{"formula": "MgF2", "sg": "P42/mnm", "case": "cleavage on the (001) plane, rutile-type structure, cut between atomic planes 1.52 Å apart, with Mg and F outermost on both sides", "xc": "DFT-r2SCAN", "broken-bond density [per nm²]": 18.8, "longitudinal elastic constant normal to the plane [GPa]": 215}